r²SCAN+rVV10 predicts that HfO2, polar orthorhombic Pca21 structure, O sublattice 1.56% vacant with no charge compensation (film normal (001), 0% biaxial strain, Hf32O63 supercell, collective polarization reversal by polar-spacer layer role swap) has a transition-state volume per cation of 33.13 Å³ and a computed VBM–CBM gap (at the transition state) of 2.01 eV. r²SCAN+rVV10 predicts that HfO2:Y (Pca2₁, 6.25% cation-site substitution, 1.56% of O sites vacant for charge balance) ((001) layer, -2% biaxial strain, one quasi-random Hf30Y2O63 structure, lowest polarization-inversion path found with no constraint on the path, 32 formula units) has a transition-state volume per cation of 32.72 Å³ and a computed VBM–CBM gap (at the transition state) of 3.99 eV. r²SCAN+rVV10 gives polar orthorhombic (Pca21) Hf0.5Zr0.5O2 with Ba on 3.12% of the cation sites and compensating vacancies on 1.56% of the O sites ((001) film at -1% biaxial strain, one quasi-random Zr16Hf15BaO63 cell, uniform polarization reversal with oxygen crossing the cation planes, through Pbcm) a transition-state volume per cation of 32.96 Å³ and a computed VBM–CBM gap (at the transition state) of 4.10 eV. r²SCAN+rVV10 gives Hf0.5Zr0.5O2 in space group Pca2₁ (No. 29) ((101) film, +1% biaxial strain, Hf16Zr16O64 SQS cell, homogeneous polarization switching via the tetragonal phase) a transition-state volume per cation of 33.69 Å³ and a computed VBM–CBM gap (at the transition state) of 4.82 eV.